DFT-r2SCAN gives a B dopant on an O site (BO) in ferroelectric lithium tantalate (R3c, #161) (remark: this charge state isn't settled) a boron Bader net charge at a total defect charge of -3 of -1.60 e. r2SCAN+rVV10 gives interstitial B in trigonal Te (P3121) a boron Bader net charge at a total defect charge of +1 of -0.06 e, a boron Bader net charge at a total defect charge of 0 of -0.06 e and a boron Bader net charge at a total defect charge of -1 of -0.07 e. DFT-r2SCAN predicts that a B dopant on an O site (BO) in indium gallium zinc oxide (ZnInGaO4) (R3m, #160) (substitutional site 3a, coordination number 3 with Ga ligands, mean bond length at the site 1.91 Å) has a boron Bader net charge at a total defect charge of +5 of 2.42 e and a boron Bader net charge at a total defect charge of +3 of 2.40 e. r2SCAN+rVV10 gives a B dopant on a Mo site (BMo) in 3R-molybdenum disulfide a boron Bader net charge at a total defect charge of 0 of 1.58 e and a boron Bader net charge at a total defect charge of -2 of 1.57 e. DFT-r2SCAN predicts that a B dopant on a N site (BN) in wurtzite aluminum nitride (P63mc, #186) (remark: this charge state isn't settled) has a boron Bader net charge at a total defect charge of +4 of 0.76 e, a boron Bader net charge at a total defect charge of +3 of 0.18 e, a boron Bader net charge at a total defect charge of +1 of -1.80 e, a boron Bader net charge at a total defect charge of 0 of -2.38 e, a boron Bader net charge at a total defect charge of -1 of -2.95 e and a boron Bader net charge at a total defect charge of -2 of -3.55 e. DFT-r2SCAN gives B at an interstitial site (B_i) in hexagonal germanium dioxide (remark: the guest may have taken a host atom's site) a boron Bader net charge at a total defect charge of +1 of 2.44 e. DFT-r2SCAN predicts that B on In's site in InAl7N8 (Cm) (an ordered alloy) has a boron Bader net charge at a total defect charge of 0 of 2.17 e. DFT-r2SCAN predicts that B at an interstitial site (B_i) in β-molybdenum disilicide (remark: this charge state isn't settled; may be far off, from a poor partition) has a boron Bader net charge at a total defect charge of +3 of -2.35 e and a boron Bader net charge at a total defect charge of +1 of -2.44 e. r2SCAN+rVV10 predicts that a B dopant on a Ge site (BGe) in Ge4SSe3 (P-1, #2) (ordered compound, not a random alloy, Wyckoff site 2i, 3 × Se at d_avg = 2.55 Å) has a boron Bader net charge at a total defect charge of +1 of 0.92 e and a boron Bader net charge at a total defect charge of -1 of 0.42 e. DFT-r2SCAN predicts that a B dopant on a Zr site (BZr) in monoclinic zirconia (remark: this charge state isn't settled) has a boron Bader net charge at a total defect charge of +2 of 2.42 e and a boron Bader net charge at a total defect charge of -1 of 2.42 e. DFT-r2SCAN gives interstitial B in 3C-SiC (F-43m) a boron Bader net charge at a total defect charge of +3 of 1.77 e, a boron Bader net charge at a total defect charge of +2 of 1.38 e and a boron Bader net charge at a total defect charge of +1 of 0.79 e. DFT-r2SCAN predicts that B at an interstitial site (B_i) in B-niobium pentoxide (C2/c, #15) has a boron Bader net charge at a total defect charge of +3 of 2.44 e.